crystal	symmetry	system	theory	remark	result
amorphous In-Ga-Zn-O (In:Ga:Zn = 4:1:1)	-	O atom (neighbours Ga at 1.87 Å (which has 5 O), In at 2.08 Å (6 O), In at 2.14 Å (5 O); 2.56 Å from the defect) at an O vacancy (charge 0; the missing O was bonded to 3 In and 1 Zn; nearest metals In at 1.7 Å, In at 2.1 Å, Zn at 2.3 Å, In at 2.4 Å and Zn at 3.3 Å), broadened by 1 eV, energy scale aligned to the experimental peak of ZnO	LAK with a full core hole on r2SCAN geometries	not checked against measurements; a learned potential made the glass; it may ionize in a larger cell	peak cross-section of the O K-edge absorption (1st of 3 peaks) 1.21 Mb; peak cross-section of the O K-edge absorption (2nd of 3 peaks) 0.75 Mb; peak cross-section of the O K-edge absorption (3rd of 3 peaks) 0.41 Mb
amorphous InGaZnO4 of low density (5.24 g/cm³)	-	In atom (with a share of the trapped electrons; neighbours O at 2.07, 2.13 and 2.21 Å; nearest metal In at 2.84 Å; 1.78 Å from the defect) at an O vacancy holding one H (charge -1; as H on metal; the missing O was bonded to 2 In and 1 Zn; nearest metals In at 1.6 Å, In at 1.8 Å, Zn at 2.2 Å, Zn at 2.6 Å and In at 3.4 Å)	r2SCAN	not checked against measurements; a learned potential made the glass; metals trap two of the electrons, and in HSE06 such forms are almost never as stable as charge +1; without the cell's charged background, about 0.2 eV higher per unit of positive charge; with the core hole its sign may differ	initial-state In 1s binding-energy shift (relative to its element's mean in the defect-free film) 0.44 eV; initial-state In 1s binding-energy shift (relative to the same atom without the defect) 0.05 eV
a-GaZnO (Ga:Zn = 2:1)	-	O atom (bonded to 1 Ga and 2 Zn; 3.38 Å from the defect) at an O vacancy (charge +2; the missing O was bonded to 2 Ga and 1 Zn; nearest metals Zn at 2.6 Å, Ga at 2.9 Å, Ga at 3.0 Å, Ga at 3.1 Å and Ga at 3.2 Å)	r2SCAN	not checked against measurements; a learned potential made the glass; without the cell's charged background, about 0.2 eV higher per unit of positive charge; with the core hole its sign may differ	initial-state O 1s binding-energy shift (relative to its element's mean in the defect-free film) -0.27 eV; initial-state O 1s binding-energy shift (relative to the same atom without the defect) 0.24 eV
amorphous SiO2 with 4.1 OH per nm²	-	reaction O-H* + TiCl4 → O-TiCl3* + HCl at a full inhibitor layer of acetic acid (bound by AcOH + OH* → C2H3O2* + H2O; 3.4 per nm²), 1.45 nm² cell, gas at 10 Pa	transition-state theory on rev-vdW-DF2//r2SCAN+rVV10	not checked against measurements; one patch of a glass that a learned potential made; the slab has a lower form; with estimated vibrations	Arrhenius activation energy of the reaction from the adsorbed state (250 °C) 1.42 eV; log10 of the rate constant of the reaction from the adsorbed state in s⁻¹ (250 °C) -0.6; log10 of the reverse rate constant in s⁻¹ (250 °C) 7.0; log10 of the reaction probability per collision (250 °C) -12.0
4H-SiC	P6_3mc, No. 186	interstitial O neighboring a B atom occupying a C lattice site, 4H polytype, charge 0, spin 1/2, on the hexagonal site of C, about Cs symmetry, nucleus: Si with 1 O at 1.85 Å, 3 C at 1.86 to 1.91 Å and 1 B at 2.09 Å, 2.09 Å from the atom with the most spin	PBEsol on HSE06 geometries	this charge is never the stable one	net spin on the atom (in its Voronoi cell) 0.131 electrons
electron-impact fragmentation of ClO3F gas into the cation ClO3⁺ and the atomic anion F⁻	-	-	r2SCAN-D4//ωB97X-D3(BJ)	not checked against measurements	thermochemical threshold energy at 0 K 10.42 eV
monoclinic HfO2	-	interstitial H neighboring a C atom occupying an O lattice site, O site type: 3 × Hf at mean 2.08 Å, spin polarization 1 μB at q = +2 and 0 μB at q = +1	HSE06	it has rearranged away from the named sites; one charge is never the lowest (negative U); the host also self-traps holes; such barriers missed their lab check, and real ones can be far lower	classical capture barrier from the configuration-coordinate curves (hole capture at charge +1) 0.39 eV; Marcus capture barrier (hole capture at charge +1) 0.38 eV
SiMe4 adsorbed on fluorinated monoclinic ZrO2(-111), with 18.0 F per nm²	-	intact molecule, surface coverage 0.75 nm^-2	ωB97M-V//r2SCAN+rVV10	not checked against measurements; the surface is metastable, as it has a lower form	adsorption energy (negative if bound) -0.46 eV
β-Si3N4(0001) with 6.0 NH2 and 6.0 NH per nm²	-	etch step (*N)2(*NH)ZrF + H2O(g) → (*N)2ZrF(OH)···*NH2 (H2O adding across the Zr-N back bond (to *NH); Zr in place of the reacting Si atom; the site also has a dative bond to *NH), 1.50 nm² cell	rev-vdW-DF2//r2SCAN+rVV10	r2SCAN+rVV10 missed its lab check on barriers	activation barrier (from the adsorbed state) 0.43 eV; transition-state energy (relative to the separated reactants) -0.23 eV; reverse barrier 0.74 eV
elementary step CH3C(CH2)CH3* + * → CH3C(CH2)CH2* + H* on Cu(111)	-	-	harmonic transition-state theory on RPBE//rev-vdW-DF2	-	log10 of the backward rate constant in s⁻¹ (300 °C, per site at unit coverages) 8.9; log10 of the reaction probability per collision from the gas (300 °C) -17.1
coherent epitaxial Au layer on a one-monolayer-thick WS2 sheet	-	-	PBEsol	the same calculation in r2SCAN+rVV10 missed its lab check on wetting	energy per atom to add monolayer 1 from the unstrained bulk metal (negative if it wets) 1.17 eV; energy per atom to add monolayer 2 from the unstrained bulk metal 0.12 eV; energy per atom to add monolayer 3 from the unstrained bulk metal -0.04 eV; change in surface energy from the first monolayer, against the bulk metal 2.19 J/m²; binding energy per atom of the first monolayer against free atoms (positive if bound) 2.56 eV
aqueous species C8H6O4	-	singlet, protonated at carboxyl O ×2; ligand, in any protonation state: phthalate	B3LYP-D4/C-PCM with no outer waters	-	O-H bond length of the most positive H 0.976 Å; zero-point energy 340.0 kJ/mol
non-crystalline Al2O3 with 7.2 surface OH groups per square nanometer	-	reaction C2H5O* + H2 → C2H6O + H* at a full inhibitor layer of iodoethane (bound by EtI + H* → C2H5* + HI; 4.5 per nm²), in-plane cell area 1.11 nm²	optB88-vdW//r2SCAN+rVV10	r2SCAN+rVV10 missed its lab check on layers' densities and losses; one patch of a glass that a learned potential made; the slab has a lower form	reaction energy (from the separated reactants to the adsorbed products) 1.51 eV; reaction energy (from the separated reactants to the separated products) 2.16 eV; desorption energy of the gaseous product 0.65 eV
W_4 cluster on monolayer WSe2	-	no reaction with the surface	HSE06+D3(BJ)//r2SCAN+rVV10	the same calculation in r2SCAN+rVV10 missed its lab check; the program warned about an electronic state	energy of the heaped or upright form less the flat-lying form -0.64 eV
bcc Mo(110) / 7.1 Cl atoms per nm² / bcc W(110) junction	-	ordered bottom → top, strained ≤0.3%, close-packed directions in parallel	PBEsol+SOC + Landauer transport	the same calculation in r2SCAN missed its lab check on sharp joins of pure metals; an idealized interface; a lower structure may exist	specific resistance 1.85 fΩ m²; mean electron reflection probability (incident from the lower Mo) 71.0 %; mean electron reflection probability (incident from the upper W) 54.9 %; Landauer conductance per area 0.3396 ×10¹⁵ S/m²
Ag6 cluster on Ru(0001)	-	most favorable adsorption geometry found, cluster unreacted with the surface	RPBE	the same calculation in r2SCAN+rVV10 missed its lab check	binding energy per atom against isolated adatoms (positive if bound) 0.05 eV; energy to detach one atom as an isolated adatom 0.10 eV; energy per atom relative to the bulk metal -0.18 eV; binding energy per atom against free atoms (positive if bound) 2.20 eV; energy to split into adsorbed clusters of 4 and 2 atoms 0.16 eV; energy to split into adsorbed clusters of 3 and 3 atoms 0.14 eV
substitutional Cl at a site 2.1 Å below the Mo(110) surface	-	-	rev-vdW-DF2	-	height of Cl above the clean surface's top atoms -1.76 Å; displacement of Cl from the lattice site 0.37 Å; distance from Cl to the nearest Mo 2.36 Å; Bader charge of Cl -0.73 e; largest displacement of a host atom 0.15 Å
Ti_Si in TiSi2(111) (C54 phase, Si termination, depth 4.4 Å)	-	lattice constants ordered a < b < c	rev-vdW-DF2	this method missed its lab check on pure metals; the clean surface is partly reconstructed	substitution energy (Ti taken from solid Ti, Si returned to solid Si) 0.78 eV
clean Si(111)-2×2 with adatoms	-	band of the symmetric B-H stretch of BH2 bonded to Si (one mode per cell) at the reacting site after the step BH3(g) → BH2* + H* (at an adatom and the nearest rest atom (bare Si and bare Si)), 1.5 nm² per periodic cell	r2SCAN+rVV10	not checked against measurements; this method's intensities are noisy on Si and Ge, and weak ones by twofold or more; the product may have lower forms	infrared intensity (per cell, field normal to the surface) 17 km/mol
the gas-phase dissociative ionization e⁻ + BH2I → BHI + H⁺ + 2 e⁻	-	-	CCSD(T)//ωB97X-D3(BJ)	not checked against measurements	thermochemical threshold energy at 0 K 17.99 eV
an isolated pair of neutral Al and Hg atoms	-	lowest electronic state found, relative to the separate atoms	scalar-relativistic Hartree-Fock	not checked against measurements	interaction energy (0.25 Å apart) 9766.8 eV; interaction energy (0.3 Å apart) 6267.8 eV; interaction energy (0.35 Å apart) 4229.4 eV; interaction energy (0.4 Å apart) 2956.8 eV; interaction energy (0.45 Å apart) 2112.0 eV; interaction energy (0.5 Å apart) 1534.9 eV
wurtzite-type AlN with boron substituted on 4.17% and lanthanum on 4.17% of the cation sites	-	fully relaxed, single Al44B2La2N48 SQS, single domain	PBEsol	not checked against measurements	elastic constant C11 343 GPa; elastic constant C12 136 GPa; elastic constant C13 111 GPa; elastic constant C33 339 GPa; elastic constant C44 98 GPa
triclinic HfZrO4	P-1, No. 2	Mg atom occupying a Zr lattice site, alloy with ordered site occupancies, growth conditions best suited to forming the defect, μ_Mg − μ_Mg(elemental) = -4.85 eV, μ_Zr − μ_Zr(elemental) = -9.04 eV	r2SCAN with HSE06 band edges	not checked against measurements	formation energy with Fermi level at valence band top (charge 0) 3.29 eV; formation energy with Fermi level at valence band top (charge -2) 5.73 eV; formation energy with Fermi level in mid gap 0.35 eV
a 5-atom Al cluster on bare InP(110)	-	lowest heaped or upright form	r2SCAN+rVV10	may include a change of the surface itself	shortest Al-Al distance within the cluster 2.54 Å; shortest distance to a surface P atom 2.37 Å; net Bader charge on the cluster 4.20 e; net Hirshfeld spin moment on the cluster 0.4 μB; adhesion energy against the free cluster frozen in this shape (positive if bound) 7.09 eV